Simulation summary

| Compound | System | Theory | Remark | Result |
|---|---|---|---|---|
| interstitial H near the Si(001)/HfSiO₄ interface | 6.8 Å into the amorphous HfSiO4 from interface 1, the upper (001) face of Si against HfSiO4, bonded to 1 O at charge +1, bonded to 1 Hf at charge -1 | TASK | one site in one model; the same calculation in HSE06 missed its lab check | +1/-1 CTL with respect to the VBM of Si 0.44 eV |
| a Si vacancy with added 3 H near the interface of SiO2 on Si(001) (model 2) | 2.7 Å into the Si from interface 1 | r2SCAN meta-GGA | one site in one model; includes a wider rearrangement of the stack; the same calculation in HSE06 missed its lab check | +1/0 CTL with respect to the VBM of Si 0.05 eV |